Calculated properties

| formula | symmetry | case | theory | cell parameter a [Å] | lattice parameter c [Å] | D_calc [g/cm3] | mean NN distance [Å] | d_min(In–first shell) [Å] | longest In bond length in the first coordination shell [Å] | experiment |
|---|---|---|---|---|---|---|---|---|---|---|
| defect chalcopyrite cadmium indium telluride | I-4 | P = 2 GPa | DFT-r2SCAN | 6.212 | 12.35 | 5.942 | 2.790 | 2.785 | 2.799 | CdIn2Te4 (defect chalcopyrite, I-4) at ambient pressure: density = 5.9 g/cm³; CdIn2Te4 (thiogallate, I-4) at ambient pressure: a = 6.205, c = 12.4 Å |